compound & space group & case & lab value & functional & theoretical band gap [eV] \\
\hline
monoclinic ScSbO₄ & P2₁/c, no. 14 & - & - & HISS & 5.2 \\
Sr4Sn2Sb3P & Cm & - & - & TASK & 0.5 \\
triclinic CuS₂C₂O₆F₆ & P1̄, no. 2 & 2D form, layer number N = 1 & - & HISS & 5.2 \\
tetragonal barium platinum silicide BaPt₄Si₄ (100) & I4/m, no. 87 & thickness t = 12.7 Å & - & PBEsol & 0.0 \\
orthorhombic tin germanide SnGe₃ (010) & Imm2, no. 44 & film thickness: 20.5 Å, termination: H & - & PBEsol & 0.0 \\
monoclinic AgCuC₈N₆ & Cm, no. 8 & - & - & HSE06+D3 & 4.3 \\
In4AlGa5As8Bi2 & C2 & - & - & r2SCAN & 0.0 \\
hexagonal intermetallic CoPd (112̄0) & P6̄m2, no. 187 & thickness t = 5.3 Å & bulk Pd0.5Co0.5 (alloy): band gap = 0 eV (metallic, no gap) & HSE06 & 0.0 \\
tetragonal Co₂CaSiP & I4mm, no. 107 & - & - & HSE06 & 0.0 \\
orthorhombic gadolinium silicide GdSi (010) & Pnma, no. 62 & thickness t = 5.8 Å & - & HISS & 0.0 \\
monoclinic magnesium cadmium zinc sulfide Mg₂CdZnS₄ & Cm, no. 8 & - & - & PBEsol & 2.1 \\
SrNiGa3 & I4mm & - & - & HSE12s & 0.0 \\
monoclinic RbCl₂F (010) & Cm, no. 8 & thickness t = 9.2 Å & - & HSE06 & 4.3 \\
rhombohedral hafnium indium carbide Hf₂InC (112̄0) & R3m, no. 160 & thickness t = 9.8 Å & bulk Hf2InC (211 MAX phase, P63/mmc): band gap = 0 eV (a metal, no gap) & HSE06 & 0.0 \\
orthorhombic intermetallic Ca₂LaRh (110) & Cmcm, no. 63 & thickness t = 3.7 Å & - & HSE06 & 0.0 \\
monoclinic intermetallic V₅Mo₂ & C2/m, no. 12 & - & - & vdW-DF2 & 0.0 \\